Simulation summary

the LaAg₄Al₂(100) surface in I4/mmm (3.5-Å-thick slab) was studied in DFT-PBEsol, where its work function Φ equals 4.30 eV. Within DFT-HSE06, a (110) slab of PtCuAl (approximately 8 Å thick) is found to have a work function Φ of 4.44 eV. the Mg₂Ag₃In(010) surface in Cmmm (20.8-Å-thick slab) was studied in DFT-HSE06, where its work function Φ equals 4.29 eV. Within DFT (LDA), the L12 Mn₃Sb(111) surface (4.3-Å-thick slab) is found to have a work function Φ of 4.33 eV. Within DFT-HSE06, the LaRh₂B₂N(100) surface in I4/mmm (5.8-Å-thick slab) (remark: doubtful: this k-mesh is coarse for a metal) is found to have a work function Φ of 3.64 eV. Within DFT-r2SCAN, the GdRuSi(100) surface in P4/nmm (6.3-Å-thick slab) is found to have a work function Φ of 3.65 eV. The (100) surface of rutile CrO2 in P42/mnm (4.4 Å film) was studied in vdW-DF-cx, where its work function Φ equals 5.76 eV. Within DFT-r2SCAN, a (101̄0) slab of Ag₂CrO₂ (ca. 10 Å thick, outermost silver exchanged for gold) (remark: doubtful) is found to have a work function Φ of 5.04 eV. Within vdW-DF-cx, a (010) slab of Hf₃Pd₂NiGaAl₂ (~12 Å thick ({10-10} of the parent hexagonal lattice)) is found to have a work function Φ of 4.21 eV. Within DFT-r2SCAN, the AuAg₃In(112̄0) surface in R3m (5.9-Å-thick slab) is found to have a work function Φ of 4.26 eV. the indium bismuthide(112̄0) surface in P6̄m2 (12.0-Å-thick slab) was studied in DFT-r2SCAN, where its work function Φ equals 3.87 eV. the K₃WS₄(001) surface in I4̄3m (19.0-Å-thick slab) was studied in DFT-PBEsol, where its work function Φ equals 3.22 eV.